An In atom (bonded to 6 O; 3.79 Å from the defect) at interstitial H (charge +1; as a hydroxyl; nearest metals Ga at 2.5 Å, In at 2.6 Å, In at 2.7 Å, In at 2.8 Å and In at 2.8 Å) in amorphous In-Ga-Zn-O (In:Ga:Zn = 3:2:1) was studied in HSE06 on r2SCAN geometries (remark: such values missed their lab check, which had only other elements; a learned potential made the glass), where its ¹¹⁵In quadrupolar coupling constant C_Q equals 179 MHz.

Within DFT-r2SCAN, an In atom (bonded to 6 O at 2.11 to 2.29 Å) in amorphous In-Ga oxide (In:Ga = 2:1) (defect-free, quenched sample 6) (remark: such values missed their lab check, which had only other elements; a learned potential made the glass) is found to have a ¹¹⁵In quadrupolar coupling constant C_Q of -205 MHz and an asymmetry parameter η of the electric field gradient tensor of 0.50.

An In atom (bonded to 5 O at 2.09 to 2.25 Å) in In-Zn-O in the amorphous phase (In:Zn at. ratio 5:1) (defect-free, quenched sample 6) was studied in DFT-r2SCAN (remark: such values missed their lab check, which had only other elements; a learned potential made the glass), where its ¹¹⁵In quadrupolar coupling constant C_Q equals 249 MHz and its asymmetry parameter η of the electric field gradient tensor equals 0.34.

Within DFT-r2SCAN, an In atom (bonded to 6 O at 2.12 to 2.37 Å) in amorphous In-Ga oxide (In:Ga = 3:1) (defect-free, quenched sample 8) (remark: such values missed their lab check, which had only other elements; a learned potential made the glass) is found to have a ¹¹⁵In quadrupolar coupling constant C_Q of -134 MHz and an asymmetry parameter η of the electric field gradient tensor of 0.60.